hexagonal WSe$_2$(0001) with an orthorhombic LaGaO$_3$(110) overlayer was studied in r²SCAN+rVV10 with HSE06 band edges, where its valence offset (film less substrate) equals -2.04 eV and its conduction offset (film less substrate) equals 2.05 eV.
Within r²SCAN+rVV10 with dielectric-dependent hybrid r²SCAN band edges, tetragonal MgSiAs$_2$(110) with a tetragonal ZnSnP$_2$(110) overlayer (remark: this method missed its lab check) is found to have a valence offset (film less substrate) of 0.29 eV and a conduction offset (film less substrate) of 0.10 eV.